Computed values

tetragonal NaTiSe2 [I-4m2] | HSE | elastic constant C11 60.21 GPa | elastic constant C12 6.32 GPa | elastic constant C13 17.67 GPa | elastic constant C33 64.61 GPa | elastic constant C44 -10.62 GPa | largest local spin magnetic moment μ_spin 0.940 μ_B
tetragonal KAlS2 [P-4m2] | DFT-LDA (remark: doubtful: the cell is unstable against strain in DFT) | elastic constant C11 87.89 GPa | elastic constant C12 7.56 GPa | elastic constant C13 31.75 GPa | elastic constant C33 102.4 GPa | elastic constant C44 -26.13 GPa
tetragonal Ta2NbSn2 [P4/mbm] | r²SCAN (remark: doubtful: the cell is unstable against strain in DFT) | elastic constant C11 -113.9 GPa | elastic constant C12 463.7 GPa | elastic constant C13 129.1 GPa | elastic constant C33 200.0 GPa | elastic constant C44 99.21 GPa
tetragonal Zn3Al [I4/mmm] | PET-OMAD-S (machine-learned potential) | elastic constant C11 152.9 GPa | elastic constant C12 66.85 GPa | elastic constant C13 61.54 GPa | elastic constant C33 156.8 GPa | elastic constant C44 -2.59 GPa
rhombohedral Zr3Sb2 [R-3m] | MACE-MPA-0 (machine-learned potential) | elastic constant C11 103.4 GPa | elastic constant C12 72.22 GPa | elastic constant C13 64.89 GPa | elastic constant C33 132.0 GPa | elastic constant C44 31.13 GPa
trigonal CuAuTe2 [P3m1] | SevenNet-l3i5 (machine-learned potential) | elastic constant C11 46.85 GPa | elastic constant C12 52.75 GPa | elastic constant C13 54.02 GPa | elastic constant C33 74.02 GPa | elastic constant C44 3.22 GPa
rhombohedral Pb5Se4Te [R3m] | PET-OMat-S (machine-learned potential) | elastic constant C11 42.68 GPa | elastic constant C12 44.03 GPa | elastic constant C13 3.87 GPa | elastic constant C33 7.80 GPa | elastic constant C44 8.66 GPa
Cu2SiO4 [I-42d] | r²SCAN (remark: doubtful) | elastic constant C11 196.2 GPa | elastic constant C12 137.3 GPa | elastic constant C13 140.0 GPa | elastic constant C33 153.8 GPa | elastic constant C44 42.85 GPa